| Crystal | Space group | Case | Functional | Result |
|---|---|---|---|---|
| NbMo2Ni | R-3m | - | DFT-HSE06 | theoretical electronic band gap 0.0 eV |
| tetragonal IrPdNi4Ge4Si2 | I4mm | +0.8% biaxial strain in the (100) plane | DFT-r2SCAN | cell length c 11.54 Å; crystallographic density D_x 8.768 g/cm³; average distance from each atom to its closest neighbor 2.374 Å; shortest center-to-vertex distance in the Si coordination polyhedron 2.307 Å; longest Si–X distance (X = first-shell neighbor) 2.718 Å; ε_⊥ (normal to the (100) plane) -0.836 % |
| monoclinic ordered MnVSe1.5S1.5 | Pm | - | DFT-PBEsol | cell volume per atom 16 Å^3/atom |
| cubic Ca3ZnO | Pm-3m | -1% biaxial strain in the (110) plane | HISS | theoretical electronic band gap 0.0 eV |